Calculations on the reaction C3H8(g) → CH(CH3)2* + H* (dissociative adsorption; CH(CH3)2 goes to the Al rest atom and H to the Al adatom) at an adatom and the nearest rest atom (bare Al and bare Al) on clean (2×2)-reconstructed AlN(0001) with aluminum adatoms (1.00 nm² cell) with ωB97M-V//r²SCAN+rVV10 (remark: r2SCAN+rVV10 missed its lab check on barriers) yield a transition-state energy relative to the adsorbed state of 1.22 eV, a transition state energy with respect to the isolated reactants of 0.89 eV, a reverse activation barrier E<sub>a</sub>(rev) of 1.70 eV and an energetic span of the reaction path (largest rise from any state to a later one) of 1.22 eV.
With harmonic transition-state theory on optB88-vdW//rev-vdW-DF2, we obtain for dissociation of adsorbed CH<sub>3</sub>NH<sub>2</sub> into CH<sub>2</sub>NH<sub>2</sub>* and H* on Al-terminated Al<sub>3</sub>Ta(110) (remark: the same calculation in rev-vdW-DF2 missed its lab check on barriers) a log10 of the forward rate coefficient in s⁻¹ at 200 °C of -3.7, a log10 of the forward rate coefficient in s⁻¹ at 300 °C of -0.9, a log10 of the forward rate coefficient in s⁻¹ at 400 °C of 1.1 and a log10 of the reaction probability per gas-surface collision at 300 °C of -8.4.
With DD-PBE0 on HSE06 geometries, we obtain for Au replacing Hf in monoclinic hafnium oxide in P2<sub>1</sub>/c (charge -2, spin 1/2, about C1 symmetry, nucleus: Hf with 7 O at 1.99 to 2.27 Å, 3.66 Å from the atom with the most spin) a ∫(ρ↑ − ρ↓) dV over the atom's Voronoi cell of 0.006 electrons.
With RPBE//rev-vdW-DF2, we obtain for the (CH<sub>3</sub>)<sub>3</sub>CN adlayer on the Si-terminated Mo<sub>5</sub>Si<sub>3</sub>(110) surface (1.68 nm² cell) (remark: not checked against measurements; at best metastable in rev-vdW-DF2; a forced packing, past saturation; may be far too high, as forms that rebuild the surface were set aside) a ΔE<sub>f</sub> per adsorbate at θ = 6.0 nm⁻² (ref. CH<sub>4</sub>(g), NH<sub>3</sub>(g), H<sub>2</sub>(g)) of 6.70 eV.
With DFT (r2SCAN), we obtain for an In atom (bonded to 5 O; 2.70 Å from the defect) at an O vacancy (charge +2; the missing O was bonded to 2 In and 2 Zn; nearest metals Zn at 1.8 Å, Zn at 2.1 Å, In at 2.3 Å, In at 2.7 Å and Ga at 3.3 Å) in amorphous In-Ga-Zn oxide (In:Ga:Zn = 2:1:1) (remark: such values missed their lab check, which had only other elements; a learned potential made the glass; includes a lasting rearrangement of the glass) a ¹¹⁵In C_Q of -193 MHz and a quadrupolar asymmetry of 0.11.
With DFT (r2SCAN), we obtain for Fe on Co's site in B20 CoSi in P213 (remark: not checked against measurements) a diagonal component of the isotropic elastic dipole tensor, P<sub>11</sub> = P<sub>22</sub> = P<sub>33</sub> (positive for lattice expansion) of 2.3 eV.
Calculations on an O atom (bonded to 1 In, 1 Ga and 2 Zn; 2.88 Å from the defect) at an O vacancy (charge 0; the missing O was bonded to 2 In, 1 Ga and 1 Zn; nearest metals Zn at 1.8 Å, In at 1.8 Å, Ga at 2.3 Å, In at 2.6 Å and Zn at 3.3 Å) in amorphous phase of In-Ga-Zn-O with 1:3:6 cation stoichiometry with HSE06 on r²SCAN geometries (remark: such values missed their lab check; a learned potential made the glass; it may ionize in a larger cell) yield a ¹⁷O quadrupolar coupling constant C_Q of -2.93 MHz.
Calculations on 90° Shockley partial dislocation with an Cu interstitial in silicon in Fd-3m (Burgers vector 1/6⟨112⟩, line along ⟨110⟩, glide plane (111), core structure: glide set, with the single-period reconstruction, one defect per 15.4 Å of line) with HSE06 on r²SCAN geometries (remark: not checked against measurements) yield a stable q (core site, E<sub>F</sub> − E<sub>V</sub> = E<sub>g</sub>/2) of 1 e, a ground-state charge of the defect in bulk material away from the dislocation, E<sub>F</sub> at the middle of the band gap of 1 e, a charge transition level ε(+1/0) at the dislocation core, relative to the bulk VBM of 0.68 eV, a charge transition level ε(0/-1) at the dislocation core, relative to the bulk VBM of 0.92 eV and a bulk defect level (+1/0) above E<sub>v</sub> of 1.05 eV.